Computed values

At the HSE level, the point defect P_O in m-HfO₂ (on the O site with 3 Hf neighbours at a mean 2.08 Å, net spin 1 μB at charge +2 and 0 μB at charge +1, in a metastable form at charge +1) (remark: it has rearranged away from the named sites; one charge is never the lowest (negative U)) shows a charge-state transition level (+1/+2) referenced to the VBM of 2.65 eV and a charge-state transition level (+1/+2) under the CBM of 3.07 eV.

At the PBE0-D3(BJ) level, the gas-phase reaction ReBr3 → ReBr2 + Br shows an interatomic distance from rhenium to the bromine atom of the leaving ligand in the reactant of 2.383 Å, an overall Wiberg-Mayer bond order between the leaving ligand and the rest of the complex of 0.97, a reciprocal of the compliance constant of the bond that breaks of 208 N/m, a net charge on the dissociating ligand in the undissociated reactant from Bader analysis of -0.40 e and a vertical bond dissociation energy, electronic energy only of 308 kJ/mol.

At the scalar-relativistic CCSD(T) level, the isolated neutral Nb–W diatomic system (lowest electronic state found, relative to the separate atoms) (remark: not checked against measurements) shows a V(r = 0.4 Å) of 6985.5 eV, a V(r = 0.45 Å) of 4895.4 eV, a V(r = 0.5 Å) of 3445.4 eV, a V(r = 0.6 Å) of 1813.0 eV, a V(r = 0.7 Å) of 1031.6 eV and a V(r = 0.8 Å) of 607.2 eV.

At the PBEsol (partly with r²SCAN force constants) + T-matrix and Boltzmann transport level, the point defect Ca_In in rhombohedral ZnInGaO₄ (space group R3m, rhombohedral) (ordered model, charge -1, no free-carrier scattering, 1e20 defects/cm³, averaged over directions) (remark: the same calculation in r2SCAN missed its lab check on dopants that give free carriers; the defect's scattering is probably a little low; the real, disordered material conducts heat much less well) shows a phonon thermal conductivity at 300 K with mean free paths limited to 20 nm by boundary scattering of 5.18 W/mK, a phonon thermal conductivity at 300 K with mean free paths limited to 100 nm by boundary scattering of 9.10 W/mK and a phonon thermal conductivity at 300 K with mean free paths limited to 1000 nm by boundary scattering of 15.3 W/mK.

At the HSE06-D3(BJ)//r²SCAN+rVV10 level, the reaction O-Sn(NMe2)3* + H → O-Sn(NMe2)2* + HNMe2 (ligand's removal by a hydrogen atom; following O-H* + Sn(NMe2)4 → O-Sn(NMe2)3* + HNMe2; the grafted Sn is bonded to one O of the surface) on α-cristobalite SiO₂(101) with 4.9 single Si-OH groups per nm² (1.63 nm² cell) (remark: not checked against measurements; the surface has already gained unpaired spins) shows a ΔE_ads before reaction (negative if bound) of -0.83 eV.

At the ωB97X-D3(BJ) level, the vapor-phase conversion of MoF₆ and SiH₂I₂ into MoF₅I and SiH₂FI by exchange of ligands shows a d(Mo–I) of the new bond in the first product of 2.58 Å, a Mayer bond order of the new Mo-I bond in the first product of 1.40, a first product's Hirshfeld charge on molybdenum of 1.00 e, a Si–F internuclear separation for the new bond in the second-listed product of 1.60 Å, a second-product Mayer bond order for the newly created Si–F bond of 1.11 and a q(Si) (Hirshfeld, second product) of 0.39 e.

At the PBEsol on rescaled r²SCAN geometries level, an unsupported (010) film with a thickness of 0.17 nm, made of orthorhombic NiSi (space group Pnma, orthorhombic) (1 atomic layer, 300 K, current along [001]) (remark: not checked against measurements; as cut, the layer is separate chains rather than a bonded sheet; partly reconstructed from the ideal cut) shows a width-normalised Sharvin conductance G_Sh/W of 2.17 G₀/nm, a ballistic conductance per unit cross-sectional area of 1.01 ×10¹⁵ S/m², a conductance per unit cross section relative to bulk in the ballistic limit of 1.98 and an electrical conductivity normalized to the bulk value for the same constant relaxation time of 1.30.

According to harmonic transition-state theory on rev-vdW-DF2, CH₃C(O)₂CHC(CH₃)O(ad) → acac(ad) + O(ad) on molybdenum (111) (acac: acetylacetonate) (remark: this method missed its lab check on barriers) has a decadic logarithm of the forward rate coefficient in s⁻¹ at 200 °C of 9.4, a decadic logarithm of the forward rate coefficient in s⁻¹ at 300 °C of 10.1, a decadic logarithm of the forward rate coefficient in s⁻¹ at 400 °C of 10.6 and a log10 k_b (s⁻¹ per site, unit coverages) at 300 °C of 2.5.

According to HSE, Ga₀.₇₅Sc₀.₂₅N (wurtzite, compensated vacancies, cation sites 4.17% vacant, N sites 4.17% vacant) (stress-free, one quasi-random Ga34Sc12N46 cell, single domain) (remark: not checked against measurements) has an elastic constant C11 of 256 GPa, an elastic constant C12 of 104 GPa, an elastic constant C13 of 86 GPa, an elastic constant C33 of 248 GPa and an elastic constant C44 of 65 GPa.

At the r²SCAN+rVV10 on rescaled rev-vdW-DF2 geometries level, subsurface interstitial N under the Si-terminated TaSi2(10-12) surface (1.0 N atoms/nm², most stable site up to 2.15 Å deep) (remark: the same calculation in rev-vdW-DF2 missed its lab check on pure metals) shows an absorption energy of N relative to NH₃(g) − 3/2 H₂(g) (negative = exothermic) of 1.35 eV and an energy relative to adsorbed N of 1.79 eV.

According to rev-vdW-DF2, the Langmuir–Hinshelwood step acac(a) + HCOOH(a) → Hacac(a) + HCOO(a) over Ru(10-11) (Hacac: acetylacetone (enol), acac: acetylacetonate) (remark: not checked against measurements) has a ΔE_r (each adsorbed species calculated separately) of -0.17 eV.

At the r²SCAN level, the point defect Ca_C in 3C-SiC shows a d_NN(Ca–Si) at q = +1 of 2.44 Å, an off-centre displacement of the Ca atom at charge +1 of 0.94 Å, a d_NN(Ca–Si) at q = 0 of 2.45 Å and an off-centre displacement of the Ca atom at charge 0 of 0.93 Å.